Calculated properties

Task: estimate the r2SCAN on HSE06 geometries result for the yttrium-niobium pair (Y_{Hf}–Nb_{Hf}) in monoclinic HfO₂ [P2₁/c] (charge +1, spin 1/2, about C1 symmetry, nucleus: Hf with 7 O at 2.03 to 2.29 Å, 2.14 Å from the atom with the most spin) (remark: the isotropic part lacks core polarization).
Answer: A_iso(¹⁷⁷Hf) -16.7 MHz and axial part (A∥ − A_iso)/2 of the ¹⁷⁷Hf hyperfine tensor -0.68 MHz